Computed values

## Cs<sub>2</sub>SeF<sub>2</sub>Cl<sub>4</sub> [I4/mmm, no. 139]
HSE06 results
ΔE<sub>f</sub>: -1.54 eV atom⁻¹

## HgHfS<sub>2</sub> [P3m1, no. 156]
PBEsol results
ΔE<sub>f</sub>: -1.16 eV atom⁻¹

## SnGeS4 [P21]
r2SCAN results
ΔE<sub>f</sub>: -0.35 eV atom⁻¹

## Mg3La3Zn2Al [P-62m]
r2SCAN results
ΔE<sub>f</sub>: -0.29 eV atom⁻¹

## Pt<sub>2</sub>Sn<sub>2</sub>S<sub>7</sub>Te [Cm, no. 8]
r²SCAN+D3(BJ) results
ΔE<sub>f</sub>: -0.53 eV atom⁻¹

## ZnPtNbLi [F-43m, no. 216]
LDA results
ΔE<sub>f</sub>: -0.50 eV atom⁻¹

## CuRuMo<sub>6</sub> [Pm-3, no. 200]
HSE06 results
remark: doubtful: it includes the strain energy of another functional's geometry
ΔE<sub>f</sub>: 0.18 eV atom⁻¹

## La2W4PbSiGe2C2 [I4mm]
PBEsol results
ΔE<sub>f</sub>: -0.24 eV atom⁻¹

## KNaMg2Ge4O10F2 [C2/m]
PBEsol results
ΔE<sub>f</sub>: -2.20 eV atom⁻¹

## PbBiZr<sub>2</sub>La<sub>2</sub> [Imma, no. 74]
HSE06 results
ΔE<sub>f</sub>: -0.64 eV atom⁻¹

## AgCuBa<sub>2</sub>C [P4/mmm, no. 123]
optB88-vdW results
remark: doubtful: it includes the strain energy of another functional's geometry
ΔE<sub>f</sub>: 0.01 eV atom⁻¹

## ZnCdBe<sub>2</sub>Se<sub>4</sub> [R3m, no. 160]
PET-MAD-S 1.6 (machine-learned potential) results
ΔE<sub>f</sub>: -0.80 eV atom⁻¹

## RuSeF [P3m1, no. 156]
rVV10 results
ΔE<sub>f</sub>: -0.75 eV atom⁻¹

## ScAl2F9 [P-3m1]
PBEsol results
ΔE<sub>f</sub>: -3.69 eV atom⁻¹

## PbB2O3F2 [P31m]
rVV10 results
ΔE<sub>f</sub>: -2.52 eV atom⁻¹

## Pb<sub>2</sub>SnSSe<sub>2</sub> [P-3m1, no. 164]
MS2 results
remark: doubtful: it includes the strain energy of another functional's geometry
ΔE<sub>f</sub>: -0.47 eV atom⁻¹

## AlPt<sub>2</sub>TiCa [I-4m2, no. 119]
OFR2 results
ΔE<sub>f</sub>: -0.95 eV atom⁻¹

## AuCs<sub>5</sub>Br<sub>4</sub> [I4/mmm, no. 139]
PET-OMat-S (machine-learned potential) results
ΔE<sub>f</sub>: -1.60 eV atom⁻¹

## BeCd<sub>3</sub>S<sub>2</sub>Se<sub>2</sub> [R3m, no. 160]
PET-OMat-S (machine-learned potential) results
ΔE<sub>f</sub>: -0.63 eV atom⁻¹

## TlLi<sub>2</sub>PBr<sub>6</sub> [R-3, no. 148]
PBEsol results
ΔE<sub>f</sub>: -1.02 eV atom⁻¹

## Bi<sub>2</sub>N [R-3m, no. 166]
rVV10 results
ΔE<sub>f</sub>: 0.64 eV atom⁻¹

## MoWSe<sub>3</sub>Te [P3m1, no. 156]
HSE06+D3(BJ) results
ΔE<sub>f</sub>: -0.57 eV atom⁻¹

## Li<sub>2</sub>KCs<sub>3</sub>P<sub>2</sub> [Pm, no. 6]
SOGGA11 results
remark: doubtful: it includes the strain energy of another functional's geometry
ΔE<sub>f</sub>: -0.18 eV atom⁻¹

## Cd<sub>2</sub>HgSSe<sub>2</sub> [P3m1, no. 156]
RPA@r²SCAN results
ΔE<sub>f</sub>: -0.59 eV atom⁻¹